Calculated properties

crystal & symmetry & theory & remark & formation energy referenced to the C2/m phases of SrBrI and SrClI [meV/atom] \\
\hline
Sr4BrCl3I4 & P1 & LDA & doubtful: it includes the strain energy of another functional's geometry & 32.46 \\
triclinic ordered SrBr0.75Cl0.25I & #1 & PET-OMat-S (machine-learned potential) & doubtful: it includes the strain energy of another functional's geometry & 3.467 \\
Sr2BrClI2 & Cm & r2SCAN+rVV10 & doubtful: the cell and its end members may not have kept one structure & 19.08 \\